Within PBEsol, Sr4AuInN2 [Amm2, no. 38] (+2.4% axial strain in the [100] direction) is found to have a density of electronic states g(E) within roughly 0.2 eV on either side of the Fermi level of 0.257 states/eV per atom, a strain energy of 3.441 meV/atom and a stress along the uniaxial loading direction (positive for tension) of 1.938 GPa.

BaCo2CO [Fmmm, no. 69] was studied in RPBE, where its density of electronic states g(E) within roughly 0.2 eV on either side of the Fermi level equals 0.469 states/eV per atom and its maximum spin magnetic moment on a single atom equals 0.027 μ_B.